First-principles data

the reaction CCHCCHCH(C)O* + O* → CCHCCCH(C)O* + OH* on Ru(10-15); RPBE//rev-vdW-DF2 (remark: not checked against measurements); ΔE_rxn (species adsorbed separately): 0.63 eV
pristine Mo(110), reaction MoOF4 → MoOF3* + F* at a full inhibitor layer of aniline (bound by aniline → C6H6N* + ½ H2; 2.6 per nm²), less one molecule per cell,, surface cell area 1.54 nm²; rev-vdW-DF2//r2SCAN+rVV10 (remark: not checked against measurements; its electronic state is in doubt); adsorbed-product state energy with respect to the isolated reactants: -4.38 eV